LiNiBr4 (I-4) was studied in SCAN+rVV10 (remark: not the ground state; doubtful: it relaxed to a cell whose proportions differ from the given one's by over 8%), where its E_form equals -0.96 eV per atom.